DFT results

At the DFT-r2SCAN level, TaNb2WRu2 (P4mm) shows a density of states within about 0.4 eV of the Fermi energy of 0.838 states/eV per atom. At the DFT-PBEsol level, aluminum at the silicon position (next to 2 Si, 3 Ti and 4 Zr) in ZrTiSi2 (P2_1/m) (6.25% Al) shows a density of states within about 0.4 eV of the Fermi energy of 0.383 states/eV per atom.